Simulation summary

HSE06 ΔSCF on r2SCAN+rVV10 geometries gives a surface O atom (bonded to 3 Zr, and to Ti of the adsorbate; 0.8 Å below the adsorbate-free surface's top heavy atom) beside the adsorbed product of the step O-H* + TiCl4 → O-TiCl3* + HCl on hydroxylated m-ZrO$_2$($\bar{1}$11) at a bridging OH coverage of 4.5 nm⁻² (0.75 nm⁻² coverage) (remark: its lab check passed, but had no case like this; the product may have lower forms) a core-level O 1s binding energy (from the vacuum level of the adsorbate-free surface, calibrated to one measured line) of 534.92 eV and a core-level O 1s binding-energy shift (relative to the substrate's own line) of 0.28 eV.
HSE06 ΔSCF on r2SCAN+rVV10 geometries predicts that an O atom (bonded to C and Hf; one of 4 alike) of intact adsorbed Hf(OEt)4 on amorphous SiO$_2$ with 4.1 OH groups/nm² (0.34 nm⁻² coverage) (remark: its lab check passed, but had no case like this; one small patch, and a learned potential made the glass; the surface is metastable, as it has a lower form; at best metastable, as a reacted form is lower) has a core-level O 1s binding energy (from the vacuum level of the adsorbate-free surface, calibrated to one measured line) of 536.72 eV and a core-level O 1s binding-energy shift (relative to the substrate's own line) of -1.45 eV.
HSE06 ΔSCF on r2SCAN+rVV10 geometries gives a surface O atom (bonded to 3 Hf, and to Ti of the adsorbate; 3.2 Å below the adsorbate-free surface's top heavy atom) beside intact adsorbed TiCl4 on non-crystalline HfO$_2$ carrying 6.7 fluorine atoms per nm² of surface (0.84 nm⁻² coverage) (remark: its lab check passed, but had no case like this; one small patch, and a learned potential made the glass; the surface is metastable, as it has a lower form; a bond of the surface opens) a core-level O 1s binding energy (from the vacuum level of the adsorbate-free surface, calibrated to one measured line) of 535.94 eV and a core-level O 1s binding-energy shift (relative to the substrate's own line) of 0.31 eV.
HSE06 ΔSCF on r2SCAN+rVV10 geometries predicts that an O atom (in C3H7O; bonded to C, and to Zn of the surface; accepting 2 H bonds from O) of reacted iPrOH (split into C3H7O (on Zn) and H (on O)) on hydroxylated w-ZnO(0001) with a bridging OH coverage of 5.6 nm⁻² (0.92 nm⁻² coverage) (remark: the slab has an unscreened polarization field; the slab's own field lowers the top's lines by roughly 0.2 eV against the substrate's; other products may be lower) has a core-level O 1s binding energy (from the vacuum level of the adsorbate-free surface, calibrated to one measured line) of 533.79 eV and a core-level O 1s binding-energy shift (relative to the substrate's own line) of 0.68 eV.